DFT results

amorphous In-Ga-Zn oxide (In:Ga:Zn = 2:3:1), O atom (bonded to 2 In, 1 Ga and 1 Zn; 3.00 Å from the defect) at interstitial H (charge -1; as H on metal; nearest metals Ga at 1.9 Å, In at 1.9 Å, Ga at 3.0 Å, Ga at 3.2 Å and Ga at 3.3 Å) | r2SCAN meta-GGA (remark: such values missed their lab check; a learned potential made the glass; usually not the lowest form at this charge) | ¹⁷O quadrupole coupling C_Q (eQV_zz/h): -4.85 MHz | asymmetry parameter of the nuclear quadrupole interaction: 0.58
Se-substituted β-Ga2O3 (C2/m, Se on O sites, Se/(Se+O) = 5.56 at.%, 3.2×10²¹ cm⁻³), neutral-dopant supercell, site adjacent to 3 Ga atoms (1 on tetrahedral sites), cell held at the pristine r2SCAN lattice, spin-orbit coupling omitted | r2SCAN meta-GGA (remark: not checked against measurements; the valence band edge is ill-defined) | calculated mean energy of the second-lowest impurity band in the gap above the valence band edge: 0.66 eV | calculated lowest energy of the second-lowest impurity band in the forbidden gap, measured from the valence-band maximum: 0.44 eV | calculated top of the second-lowest impurity band in the gap above the valence band edge: 0.87 eV | occupancy of the second-lowest band of impurity states in the forbidden gap: 100 % | Se site projection of the second-lowest in-gap defect band: 35 % | weight on atoms neighboring Se of the second-lowest impurity band in the band gap: 11 %
GaSb (F-43m, no. 216), boron on the gallium sublattice at the Ga-core 30° Shockley partial dislocation, Burgers vector 1/6⟨112⟩, line along ⟨110⟩, glide plane (111), core structure: glide set, with its core atoms paired along the line, one defect per 17.3 Å of line | r2SCAN meta-GGA (remark: this method missed its lab check in Si) | E_b to the dislocation (E_b > 0 attractive), E_F − E_VBM = 0.09 eV: 0.34 eV | E_b to the dislocation (E_b > 0 attractive), E_F − E_VBM = 0.36 eV: 0.34 eV
Ti–N bond scission in TiF3-NHTi(OH)3 (oxidized Ti nitride surface cluster) by aqueous HF in the presence of H3O⁺, 1 M pre-complexed etchant, +3 explicit H2O, new metal-ligand bond forms first | ωB97M-V/C-PCM//B3LYP-D4 (remark: this method missed its lab check; the change with temperature is unreliable; the metal has fewer neighbors than in many solids, so may react far more easily than its film; the metal may hold too few waters; ωB97M-V's barriers on metals are below measured ones; forms with a further bridge, which can be much lower, were left out) | log10 of the pseudo-first-order Eyring rate constant per bond in s⁻¹ at 80 °C and 1 mol/L preassociated etchant: 7.6
reaction Rh(cod)(Cp)* + O* → Rh(Cp)* + cyclo[CH(O)CH2CH2CHCHCH2CH2CH]* on Rh(111) precovered with 5.1 O per nm², 1.57 nm² cell, cod: 1,5-cyclooctadiene | r2SCAN+rVV10//rev-vdW-DF2 (remark: the same calculation in rev-vdW-DF2 missed its lab check on clean surfaces' barriers; the barrier may be too high, as the path starts above the reactants' lowest state; the clean surface's value is doubtful; only an estimate, as no saddle converged; the slab's lower magnetic state isn't used; the clean surface's cell may differ in width) | difference in gas-referenced transition-state energy between the covered and clean surfaces (covered − clean): 2.64 eV
a-Ga2O3, O atom (bonded to 3 Ga; 3.40 Å from the defect) at an O vacancy (charge +2; the missing O was bonded to 3 Ga; nearest metals Ga at 1.6 Å, Ga at 2.0 Å, Ga at 2.1 Å, Ga at 3.6 Å and Ga at 3.6 Å) | r2SCAN meta-GGA (remark: such values missed their lab check; a learned potential made the glass; includes a lasting rearrangement of the glass) | ¹⁷O quadrupole coupling C_Q (eQV_zz/h): 4.67 MHz | asymmetry parameter of the nuclear quadrupole interaction: 0.89
adsorbate-free Mo (110) facet, C atom (in C8H20N2Si; bonded to H, N and C, and to 3 Mo of the surface) of reacted SiH2(NEt2)2 (split into C8H21N2Si (on Mo) and H (on Mo)), 0.65 nm⁻² coverage | RPBE ΔSCF on r2SCAN+rVV10 geometries (remark: its lab check passed, but had no case like this; other products may be lower) | binding energy of the C 1s photoemission line (zero at the Fermi level, calibrated using one measured line): 285.24 eV
theta-Al2O3, vacancy–hydrogen complex (v_Al–H_i), charge 0, spin 1, on the Al site with 4 O at a mean 1.77 Å, about C1 symmetry, nucleus: H with 1 O at 0.97 Å, part of the defect, 6.21 Å from the atom with the most spin | DD-PBE0 on HSE06 geometries | isotropic ¹H HFCC a_iso: -0.07 MHz | ¹H dipolar hyperfine coupling T (A∥ = a_iso + 2T): 1.73 MHz | atomic spin population (Voronoi partitioning): 0.001 electrons